Calculated properties

Ba5PtCuAl18 in I-4 by a learned potential, on a structure that the potential relaxed and DFT didn't => volume by a learned potential, on a structure that it relaxed and DFT didn't 22.50 Å³ per atom, formation energy by a learned potential, on a structure that it relaxed and DFT didn't -0.341 eV per atom, energy above rivals by a learned potential, on a structure that it relaxed and DFT didn't 46 meV per atom
Pr2NiO4 in I4/mmm by HSE06 (remark: 4f levels left out) => calculated least direct gap 3.02 eV
SrZnPbAs$_2$ in No. 166 by rev-vdW-DF2 => magnetic moment 0.0 μB per atom
ScTi$_4$N$_4$ in No. 15 by r²SCAN => shear modulus 147 GPa, Young's modulus 360 GPa
YBiO$_4$(111) surface in No. 13 by r²SCAN => surface energy 1.0 J/m²
KGd$_3$O$_2$NI$_3$ in No. 69 by HSE06 => calculated least direct gap 3.16 eV, calculated band gap with spin-orbit coupling 3.12 eV
OsMoN$_4$H$_2$ in No. 6 by r²SCAN+rVV10 => volume 9 Å³ per atom
Cu$_2$SiSe$_3$(11$\bar{2}$) surface in No. 9 by r²SCAN+rVV10 => surface energy 0.6 J/m²
MgHg2Cd8ReS12 in P1 by r²SCAN+rVV10 (remark: the magnetic order is undecided) => magnetic moment 0.0 μB per atom
dolomite (CaMg(CO$_3$)$_2$) by r²SCAN+U => density 2.88 g/cm³, energy above competing phases -6 meV/atom; vs observed: density 2.8 g/cm³ (dolomite, specific gravity)
Ti$_7$F$_{27}$ in No. 1 by r²SCAN+U+rVV10 (remark: the magnetic order is undecided) => largest atomic moment 0.61 μB, magnetisation 0.02 T, lead of parallel spins over the best other order 0.0 meV per magnetic atom
Ni$_3$Ga$_4$ in No. 166 by r²SCAN => formation energy -0.4 eV per atom
TiFe$_5$Si$_2$ in No. 166 by r²SCAN => magnetic moment 0.5 μB per atom
LiAc$_2$AgO$_4$ in No. 123 by DD-r²SCANH with spin-orbit coupling => excess of the least direct gap over the band gap by DD-r2SCANH 1.32 eV
CoGaAl2O6 in Cm by r²SCAN => shear modulus 102 GPa, Young's modulus 261 GPa
Hf$_5$Sn$_2$B$_8$ in No. 187 by PBEsol => formation energy -0.9 eV per atom